cubic tricobalt tetrasulfide in Fd-3m by r2SCAN shifted to the HSE06 gap -> refractive index extrapolated to infinite wavelength 3.77, high-frequency dielectric constant ε∞ 14.2, n at 589 nm 5.98, direct-transition absorption onset at α = 1 × 10⁴ cm⁻¹ 2.10 eV, calculated absorption onset energy minus bandgap 0.52 eV, direct-transition absorption onset at α = 10 × 10⁴ cm⁻¹ 2.18 eV
orthorhombic Y2BiSbO8 in Cmmm by r2SCAN shifted to the HSE06 gap -> refractive index extrapolated to infinite wavelength 2.03, high-frequency dielectric constant ε∞ 4.12, n at 589 nm 2.12, optical anisotropy Δn in the long-wavelength limit 0.158, birefringence Δn at 589 nm 0.145, direct-transition absorption onset at α = 1 × 10⁴ cm⁻¹ 2.64 eV
orthorhombic thallium dihydrogen phosphite in Pna2_1 by r2SCAN shifted to the HSE06 gap -> refractive index extrapolated to infinite wavelength 1.75, high-frequency dielectric constant ε∞ 3.07, n at 589 nm 1.79, optical anisotropy Δn in the long-wavelength limit 0.018, birefringence Δn at 589 nm 0.020, Abbe no. 33
beta-NaSn by r2SCAN shifted to the HSE06 gap -> refractive index extrapolated to infinite wavelength 4.65, high-frequency dielectric constant ε∞ 21.7, n at 589 nm 3.02, optical anisotropy Δn in the long-wavelength limit 0.268, birefringence Δn at 589 nm 0.522, direct-transition absorption onset at α = 1 × 10⁴ cm⁻¹ 0.98 eV
cubic RbBaHgBi in F-43m by r2SCAN shifted to the HSE06 gap+SOC -> refractive index extrapolated to infinite wavelength 4.31, high-frequency dielectric constant ε∞ 18.6, n at 589 nm 2.45, direct-transition absorption onset at α = 1 × 10⁴ cm⁻¹ 0.82 eV, calculated absorption onset energy minus bandgap 0.09 eV, direct-transition absorption onset at α = 10 × 10⁴ cm⁻¹ 1.02 eV
monoclinic K2TiS3 in C2/c by r2SCAN+rVV10 shifted to the HSE06 gap -> refractive index extrapolated to infinite wavelength 2.25, high-frequency dielectric constant ε∞ 5.08, n at 589 nm 2.75, optical anisotropy Δn in the long-wavelength limit 0.305, birefringence Δn at 589 nm 1.181, direct-transition absorption onset at α = 1 × 10⁴ cm⁻¹ 2.13 eV
orthorhombic CeMgN2 in Pnma by r2SCAN shifted to the HSE06 gap -> refractive index extrapolated to infinite wavelength 3.18, high-frequency dielectric constant ε∞ 10.1, n at 589 nm 4.13, optical anisotropy Δn in the long-wavelength limit 0.217, birefringence Δn at 589 nm 0.662, direct-transition absorption onset at α = 1 × 10⁴ cm⁻¹ 1.61 eV
monoclinic CaEu(OH)2I2 in Cm by r2SCAN shifted to the HSE06 gap -> refractive index extrapolated to infinite wavelength 1.83, high-frequency dielectric constant ε∞ 3.35, n at 589 nm 1.88, optical anisotropy Δn in the long-wavelength limit 0.025, birefringence Δn at 589 nm 0.027, Abbe no. 21